Simulation summary

indium gallium oxide (amorphous, 1 In per 2 Ga), Ga atom (bonded to 5 O; 3.22 Å from the defect) at interstitial H (charge -1; as H on metal; nearest metals Ga at 1.6 Å, Ga at 1.8 Å, Ga at 2.9 Å, Ga at 3.1 Å and In at 3.2 Å) by LAK on r2SCAN geometries (remark: such values missed their lab check; a learned potential made the glass; usually not the lowest form at this charge; includes a lasting rearrangement of the glass) => ⁷¹Ga NMR quadrupolar coupling parameter C_Q 9.3 MHz
indium gallium oxide (amorphous, 1 In per 5 Ga), Ga atom (bonded to 4 O; 3.67 Å from the defect) at an O vacancy (charge +2; the missing O was bonded to 1 In and 2 Ga; nearest metals Ga at 2.1 Å, In at 2.3 Å, Ga at 3.1 Å, Ga at 3.5 Å and In at 3.6 Å) by LAK on r2SCAN geometries (remark: such values missed their lab check; a learned potential made the glass) => ⁷¹Ga NMR quadrupolar coupling parameter C_Q 13.2 MHz
amorphous Ga-Zn oxide (Ga:Zn = 2:1), Ga atom (neighbours O at 1.83, 1.88 and 1.90 Å; H at 1.56 Å; nearest metal Ga at 3.00 Å; 1.56 Å from the defect) at interstitial H (charge -1; as H on metal; nearest metals Ga at 1.6 Å, Ga at 2.7 Å, Zn at 3.0 Å, Zn at 3.0 Å and Ga at 3.1 Å) by HSE06 on r2SCAN geometries (remark: such values missed their lab check; a learned potential made the glass; usually not the lowest form at this charge; the sign means little, as η is near 1) => ⁷¹Ga NMR quadrupolar coupling parameter C_Q -17.2 MHz, asymmetry parameter of the nuclear quadrupole interaction 0.97
amorphous Ga2O3, Ga atom (bonded to 4 O at 1.80 to 1.86 Å), defect-free, quenched sample 8 by r2SCAN (remark: such values missed their lab check; a learned potential made the glass) => ⁷¹Ga NMR quadrupolar coupling parameter C_Q -19.6 MHz, asymmetry parameter of the nuclear quadrupole interaction 0.75
gallium zinc oxide (amorphous, 1 Ga per 2 Zn), Ga atom (neighbours O at 1.85, 1.86 and 1.93 Å; H at 1.57 Å; nearest metal Zn at 3.02 Å; 1.57 Å from the defect) at an O vacancy holding two H (charge 0; as two H on metals; the missing O was bonded to 1 Ga and 3 Zn; nearest metals Ga at 1.7 Å, Zn at 2.2 Å, Zn at 2.4 Å, Zn at 2.5 Å and Zn at 3.3 Å) by r2SCAN (remark: such values missed their lab check; a learned potential made the glass; includes a lasting rearrangement of the glass) => ⁷¹Ga NMR quadrupolar coupling parameter C_Q 19.6 MHz, asymmetry parameter of the nuclear quadrupole interaction 0.83
gallium zinc oxide (amorphous, 5 Ga per 1 Zn), Ga atom (bonded to 4 O; 2.52 Å from the defect) at interstitial H (charge -1; as a hydroxyl; nearest metals Ga at 2.4 Å, Ga at 2.5 Å, Ga at 2.5 Å, Ga at 2.6 Å and Zn at 2.6 Å) by LAK on r2SCAN geometries (remark: such values missed their lab check; a learned potential made the glass; metals trap two of the electrons; includes a lasting rearrangement of the glass) => ⁷¹Ga NMR quadrupolar coupling parameter C_Q 17.1 MHz
gallium zinc oxide (amorphous, 1 Ga per 1 Zn), Ga atom (bonded to 4 O at 1.81 to 1.85 Å), sample 7, generated by quenching, no defect introduced by r2SCAN (remark: such values missed their lab check; a learned potential made the glass) => ⁷¹Ga NMR quadrupolar coupling parameter C_Q -11.7 MHz, asymmetry parameter of the nuclear quadrupole interaction 0.77
indium gallium oxide (amorphous, 1 In per 1 Ga), Ga atom (bonded to 5 O at 1.84 to 2.05 Å), sample 6, generated by quenching, no defect introduced by HSE06 on r2SCAN geometries (remark: such values missed their lab check; a learned potential made the glass) => ⁷¹Ga NMR quadrupolar coupling parameter C_Q 11.3 MHz
amorphous In-Ga-Zn-O (In:Ga:Zn = 1:4:1), Ga atom (bonded to 5 O at 1.83 to 2.17 Å) (the lower in coupling of 2 such), sample 7, generated by quenching, no defect introduced by HSE06 on r2SCAN geometries (remark: such values missed their lab check; a learned potential made the glass) => ⁷¹Ga NMR quadrupolar coupling parameter C_Q 18.5 MHz
amorphous In-Ga-Zn oxide (In:Ga:Zn = 3:2:1), Ga atom (bonded to 4 O; 3.78 Å from the defect) at an O vacancy holding two H (charge +2; as one H on metal and a hydroxyl; the missing O was bonded to 1 In, 1 Ga and 1 Zn; nearest metals Zn at 1.9 Å, Ga at 1.9 Å, In at 2.3 Å, Ga at 3.3 Å and In at 3.7 Å) by LAK on r2SCAN geometries (remark: such values missed their lab check; a learned potential made the glass) => ⁷¹Ga NMR quadrupolar coupling parameter C_Q 21.7 MHz
amorphous In-Ga-Zn oxide (In:Ga:Zn = 1:1:2), Ga atom (bonded to 4 O and 1 H; to 4 O without the defect; 1.74 Å from the defect) at interstitial H (charge -1; as H on metal; nearest metals Zn at 1.7 Å, Ga at 1.7 Å, Zn at 2.6 Å, Ga at 3.2 Å and In at 3.3 Å) by LAK on r2SCAN geometries (remark: such values missed their lab check; a learned potential made the glass; usually not the lowest form at this charge; includes a lasting rearrangement of the glass) => ⁷¹Ga NMR quadrupolar coupling parameter C_Q 21.4 MHz
amorphous In-Ga-Zn-O (In:Ga:Zn = 1:3:2), Ga atom (bonded to 4 O at 1.85 to 1.87 Å), sample 8, generated by quenching, no defect introduced by HSE06 on r2SCAN geometries (remark: such values missed their lab check; a learned potential made the glass) => ⁷¹Ga NMR quadrupolar coupling parameter C_Q -11.3 MHz
amorphous In-Ga-Zn-O (In:Ga:Zn = 2:3:1), Ga atom (neighbours O at 1.90, 1.91, 1.92, 1.98, 2.18 and 2.28 Å; nearest metal In at 2.93 Å; 2.86 Å from the defect) at interstitial H (charge +1; as a hydroxyl; nearest metals Ga at 2.4 Å, Ga at 2.5 Å, In at 2.7 Å, Ga at 2.9 Å and Ga at 3.0 Å) by LAK on r2SCAN geometries (remark: such values missed their lab check; a learned potential made the glass; the sign means little, as η is near 1) => ⁷¹Ga NMR quadrupolar coupling parameter C_Q 19.6 MHz, asymmetry parameter of the nuclear quadrupole interaction 0.96
amorphous In-Ga-Zn oxide (In:Ga:Zn = 1:3:6), Ga atom (bonded to 5 O at 1.82 to 2.07 Å), defect-free, quenched sample 6 by r2SCAN (remark: such values missed their lab check; a learned potential made the glass) => ⁷¹Ga NMR quadrupolar coupling parameter C_Q -22.4 MHz, asymmetry parameter of the nuclear quadrupole interaction 0.26
indium gallium oxide (amorphous, 2 In per 1 Ga), Ga atom (bonded to 4 O; 3.02 Å from the defect) at interstitial H (charge -1; as H on metal; nearest metals In at 1.8 Å, In at 1.8 Å, Ga at 3.0 Å, Ga at 3.1 Å and In at 3.3 Å) by HSE06 on r2SCAN geometries (remark: such values missed their lab check; a learned potential made the glass; usually not the lowest form at this charge) => ⁷¹Ga NMR quadrupolar coupling parameter C_Q -14.6 MHz
amorphous InGaZnO4 cooled from the melt at 3 K/ps, Ga atom (bonded to 5 O; to 4 O without the defect; 3.65 Å from the defect) at an O vacancy with one H 3.7 Å away (charge -1; as H on metal; the missing O was bonded to 1 In, 1 Ga and 2 Zn; the metals nearest to the vacant site are Ga at 1.2 Å, Ga at 1.7 Å, Ga at 2.8 Å, Zn at 3.0 Å and In at 3.3 Å) by LAK on r2SCAN geometries (remark: such values missed their lab check; a learned potential made the glass; it may ionize in a larger cell; metals trap two of the electrons, and in HSE06 such forms are almost never as stable as charge +1) => ⁷¹Ga NMR quadrupolar coupling parameter C_Q 18.0 MHz
amorphous In-Ga-Zn-O (In:Ga:Zn = 1:2:1), Ga atom (bonded to 4 O at 1.83 to 1.96 Å), sample 8, generated by quenching, no defect introduced by HSE06 on r2SCAN geometries (remark: such values missed their lab check; a learned potential made the glass) => ⁷¹Ga NMR quadrupolar coupling parameter C_Q -15.9 MHz
amorphous In-Ga oxide (In:Ga = 3:1), Ga atom (neighbours O at 1.89, 1.90, 1.92, 2.10 and 2.19 Å; H at 1.88 Å; nearest metal Ga at 3.03 Å; 1.88 Å from the defect) at an O vacancy holding one H (charge -1; as H on metal; the missing O was bonded to 3 In and 1 Ga; nearest metals In at 1.9 Å, In at 2.0 Å, Ga at 2.1 Å, In at 2.7 Å and Ga at 3.7 Å) by HSE06 on r2SCAN geometries (remark: such values missed their lab check; a learned potential made the glass; it may ionize in a larger cell; metals trap two of the electrons, and in HSE06 such forms are almost never as stable as charge +1) => ⁷¹Ga NMR quadrupolar coupling parameter C_Q 14.1 MHz, asymmetry parameter of the nuclear quadrupole interaction 0.71
amorphous In-Ga-Zn-O (In:Ga:Zn = 3:1:1), Ga atom (bonded to 4 O; 3.60 Å from the defect) at an O vacancy with one H 2.7 Å away (charge -1; as H on metal; the missing O was bonded to 2 In and 1 Ga; the metals nearest to the vacant site are In at 1.5 Å, Ga at 1.7 Å, In at 2.9 Å, Zn at 3.2 Å and In at 3.3 Å) by LAK on r2SCAN geometries (remark: such values missed their lab check; a learned potential made the glass; metals trap two of the electrons, and in HSE06 such forms are almost never as stable as charge +1; includes a lasting rearrangement of the glass) => ⁷¹Ga NMR quadrupolar coupling parameter C_Q -15.9 MHz